Crystal, Space group, Case, Theory, Remark, Result
Cu2Al3, P-3m1, "free-standing 0.48 nm diameter [10-10] nanowire, 9 atoms per repeat, as Al5Cu4, 300 K, current along the wire", RPBE on rescaled r2SCAN geometries, not checked against measurements; partly reconstructed from the ideal cut, Sharvin conductance at a Fermi-level offset of -0.2 eV 2.97 G₀; Sharvin conductance at a Fermi-level offset of -0.1 eV 2.06 G₀; Sharvin conductance at a Fermi-level offset of +0.1 eV 2.01 G₀; Sharvin conductance at a Fermi-level offset of +0.2 eV 2.45 G₀
amorphous In-Ga-Zn oxide (In:Ga:Zn = 1:3:2), -, "Zn atom (bonded to 4 O; 3.23 Å from the defect) at interstitial H (charge -1; as a hydroxyl; nearest metals Zn at 2.6 Å, Zn at 2.7 Å, Ga at 2.7 Å, In at 2.8 Å and Ga at 2.9 Å)", r2SCAN meta-GGA, "such values missed their lab check; a learned potential made the glass; metals trap two of the electrons, and in HSE06 such forms are almost never as stable as charge +1", ⁶⁷Zn quadrupole coupling C_Q (eQV_zz/h) 13.4 MHz; EFG asymmetry parameter η 0.81
bare α-Al2O3 (0001) substrate, -, "B atom (bonded to 3 H, and to O of the surface) of intact adsorbed BH3, adsorbed at an areal density of 0.73/nm²", r2SCAN ΔSCF on r2SCAN+rVV10 geometries, not checked against measurements, shift in B 1s core ionisation energy relative to boron attached to 3 H in BH3 gas -3.09 eV; initial-state term of ΔE_B(B 1s) relative to B attached to 3 H in BH3 gas -0.71 eV; final-state contribution to the B 1s core-level shift relative to B bonded to 3 H in gas-phase BH3 -2.38 eV
4H-SiC, P63mc, "As on Si's site next to Cl on C's site, 4H polytype, charge +1, Cs symmetry, atom: the defect's Cl, with 3 Si and 1 As as neighbours", HSE06 at r2SCAN's lattice, -, highest local vibrational mode (LVM) frequency with only this atom allowed to move 305 1/cm
amorphous 1:1:2 indium-gallium-zinc oxide, -, "O atom (bonded to 3 In and 1 Zn; 2.90 Å from the defect) at interstitial H (charge -1; as a hydroxyl; nearest metals Zn at 2.2 Å, In at 2.4 Å, Zn at 2.4 Å, Zn at 2.7 Å and Zn at 3.0 Å)", HSE06 on r2SCAN geometries, "such values missed their lab check; a learned potential made the glass; it may ionize in a larger cell; metals trap two of the electrons, and in HSE06 such forms are almost never as stable as charge +1", electric quadrupole coupling constant C_Q of the O-17 nucleus -2.32 MHz
"hydroxylated monoclinic ZrO2(001), with 7.5 bridging OH per nm²", -, "reaction O-AlMeCl* + H2O → O-AlCl(OH)* + CH4 (co-reactant's ligand exchange; following O-H* + AlMe2Cl → O-AlMeCl* + CH4; the grafted Al is bonded to two O and one OH of the surface), 1.07 nm² cell", HSE06-D3(BJ)//r2SCAN+rVV10, -, "calculated E_gap (thin slab, incl. surface states, before reaction) 4.61 eV; vacuum-aligned highest occupied eigenvalue of the initial slab -7.41 eV; lowest unoccupied energy level of the starting slab with respect to vacuum -2.80 eV; calculated HOMO–LUMO gap of the thin slab at the TS (including surface states) 4.47 eV; calculated thin-slab E_g including surface states after reaction and desorption of any gaseous byproduct 5.23 eV; position of the slab's highest filled level on the vacuum scale following the reaction and release of any volatile product -8.03 eV"
amorphous In-Zn mixed oxide with a molar In-to-Zn ratio of 1:2, -, "O atom (bonded to 3 In at 2.10 to 2.19 Å), sample 6, generated by quenching, no defect introduced", HSE06 on r2SCAN geometries, such values missed their lab check; a learned potential made the glass, electric quadrupole coupling constant C_Q of the O-17 nucleus 3.76 MHz
"bare cubic TaN(100), distorted", -, "C atom (bonded to 2 O and C, and to Ta of the surface) of intact adsorbed CF3COOH, coverage 0.65 per nm²", r2SCAN ΔSCF on r2SCAN+rVV10 geometries, "not checked against measurements; the thin slab distorts; the surface is metastable, as it has a lower form; the slab is probably too thin, so it may be 0.4 eV off", work-function-corrected C 1s BE shift (adsorbate-free surface Φ added) relative to C bonded to 2 O and C in gas-phase CF3COOH -6.21 eV; ΔBE_initial(C 1s) vs C bonded to 2 O and C in gas-phase CF3COOH (adsorbate-free surface WF added) -2.64 eV; screening contribution to the C 1s binding energy shift with respect to C bound to 2 O and C in gaseous CF3COOH (adsorbate-free surface work function added) -3.57 eV